DFT results

formula; system; functional; remark; ²⁷Al isotropic hyperfine coupling constant [MHz]; axial part b of the aluminum-27 hyperfine interaction (A∥ = A_iso + 2b) [MHz]
alpha-aluminium oxide; substitutional Ga impurity at the Al site complexed with a substitutional C impurity at the Al site, charge +2, spin 1/2, about C1 symmetry, nucleus: Al with 6 O at 1.83 to 1.97 Å, 1.86 Å from the atom with the most spin; DD-PBE0 on HSE06 geometries; the isotropic part lacks core polarization; -27.4; 1.27